formula & symmetry & system & functional & Néel point calculated by the linear-response method [K] & measured \\
\hline
RbAgFeF$_6$ & Cccm, #66 & transition: Néel & r²SCAN+U linear response, Monte Carlo & 285 & - \\
tetragonal SrCuO$_2$ & - & - & r²SCAN linear response, Monte Carlo & 169 & SrCuO2 (phase not stated): Néel temperature = 5 K (approximate value) \\
AgNi$_4$O$_5$ & C2/m, #12 & transition: Néel & r²SCAN+U linear response, Monte Carlo & 313 & - \\
BiOsO4 & P-1 & - & r²SCAN linear response, Monte Carlo & 477 & - \\
La$_3$Cu$_2$O$_7$ & Cmcm, #63 & - & r²SCAN linear response, Monte Carlo & 468 & - \\
CuNi$_4$O$_5$ & C2/m, #12 & - & r²SCAN linear response, Monte Carlo & 376 & - \\